First-principles data

Q: What does DFT-PBEsol give for WTi2C2Si in No. 194?
A: The frequency of the lowest Γ-point optical mode (negative values denote imaginary frequencies) is 65.49 cm^-1, the basal-plane ρe-ph at 300 K is 23.05 uOhm cm, the 300 K lattice-scattering resistivity along c is 29.38 uOhm cm, the electron-phonon coupling constant λ is 0.685 and the electron mean free path at 300 K is 4.652 nm.

Q: What does DFT-PBEsol give for Ga4S4TeSe in Imm2?
A: The calculated VBM–CBM gap is 2.00 eV.